{"formula": "Al substituting for Ni at the coincidence interface of NiAl(110) with two sheets of graphene", "case": "1.04 nm² of interface per antisite defect, lattices rotated 30° and matched at 9:20 surface cells, imposed graphene strains 0.8% and -1.2%", "xc": "RPBE+D4", "remark": "not checked against measurements; an idealized interface, with no sites tried inside the graphene", "energy change on moving the solute from a substitutional site in bulk NiAl to the most stable segregation site [eV]": -1.16}
{"formula": "the aqueous equilibrium [Ti(OH)4(H2O)2] + C6H9N3O2 ⇌ [Ti(C6H8N3O2)(OH)3] + 3 H2O", "case": "ligand, in any protonation state: L-histidinate", "xc": "PBE0-D3(BJ)/SMD//B3LYP-D4 with no outer waters", "remark": "not checked against measurements, and ωB97M-V/SMD's mean absolute error on binding constants is 8.1 log units", "log K value for the reaction at 25 °C": 13.6}
{"formula": "the gas-phase ion-pair formation e⁻ + Te(iPr)Cl → TeCl⁻ + iPr⁺ + e⁻", "xc": "CCSD(T)//ωB97X-D3(BJ)", "remark": "not checked against measurements", "thermodynamic threshold energy at 0 K [eV]": 7.22}
{"formula": "amorphous InGaZnO4 of low density (5.24 g/cm³)", "case": "Ga atom (bonded to 4 O; 3.56 Å from the defect) at interstitial H (charge -1; as H on metal; nearest metals Zn at 1.6 Å, Zn at 1.7 Å, Ga at 2.7 Å, Zn at 3.1 Å and In at 3.1 Å)", "xc": "HSE06 on r2SCAN geometries", "remark": "such values missed their lab check; a learned potential made the glass; usually not the lowest form at this charge", "NQCC C_Q for Ga-71 [MHz]": 12.0}